Simulation summary

The (110) surface plane of Fe5Pt2PdNi2 (#123) (3.7-Å-thick slab) was studied in hybrid DFT (HSE06), where its workfunction equals 4.70 eV. A F substitutional on O (F_O) (next to 2 Al and 2 Ga) in CuGa3Al2O8 (#44) (1 in every 16 substituted) was studied in rMS-RPBEl (remark: doubtful: it includes the strain energy of another functional's geometry), where its energy of substitution equals 1.05 eV. The (100) surface of YPtZnAl2 (I4mm) (12.2 Å film) was studied in hybrid DFT (HSE06) (remark: doubtful: it includes the strain energy of another functional's geometry), where its surface energy γ equals 1.48 J m-2. Within hybrid DFT (HSE06), a neutral Se vacancy defect (Vac_Se) (site 5 of 5) in Cd3Zn3Se5Te (#8) (36-atom host supercell) is found to have a calculated width of the largest electronic gap close to EF of 2.059 eV and a calculated ε(lowest unoccupied) − ε(highest occupied) of 2.059 eV. Within DFT (PBEsol), Cs2K2TeSe (#74) is found to have an aggregate shear-wave velocity VS of 1.237 km/s, a Debye temperature (elastic) of 118.9 K and a hole conductivity effective mass (directional harmonic mean) of 1.338 m0. Within evGW@r²SCAN, N substituting for P in Ga4PAsSb2 (I-4) (1 in 4) is found to have a calculated width of the largest electronic gap close to EF of 0.713 eV and a calculated ε(lowest unoccupied) − ε(highest occupied) of 0.713 eV. Ba2SrAg (R3m) was studied in DFT (PBEsol), where its single-crystal elastic constant C13 equals 7.45 GPa, its single-crystal elastic constant C33 equals 21.07 GPa, its single-crystal elastic constant C44 equals 4.55 GPa, its Poisson's ratio νH in the Hill approximation equals 0.349, its polycrystalline P-wave velocity equals 2.025 km/s and its aggregate shear-wave velocity VS equals 0.975 km/s. Within PBEsol+DMFT, a neutral Zr vacancy (15-fold site) in Zr10FeSb5 (C2) (32-atom cell) is found to have a largest long-lived d-shell local moment in the paramagnetic state of 1.330 μB and a maximum equal-time d-shell moment of 2.181 μB.